Calculated properties

Formula  Space group  Case  Method  Remark  Core-level O 1s binding-energy shift (relative to the same site in the perfect crystal) [eV]  Core-level O 1s binding-energy shift (relative to the mean over O's sites in the perfect crystal) [eV]  Initial-state part of the O 1s shift (relative to the same site in the perfect crystal) [eV]  Final-state (screening) part of the O 1s shift (relative to the same site in the perfect crystal) [eV]
InGaZnO4 (IGZO)  P2/m, #10  N–W defect pair (N_O–W_In), Ga and Zn ordered in rows, charge +2, on the In site with 6 O at 2.17 to 2.23 Å and the O site with 1 Ga at 1.94 Å and 3 In at 2.21 to 2.23 Å, atom: O with 1 W at 1.96 Å, 1 Zn at 2.09 Å and 2 In at 2.27 to 2.31 Å, 2.0 Å from the defect  r²SCAN ΔSCF  such values missed their lab check  1.21  0.98  1.38  -0.17